Calculated properties

formula; space group; method; formation energy [eV per atom]
KGdCuWO6; #4; DFT-HSE06; -2.2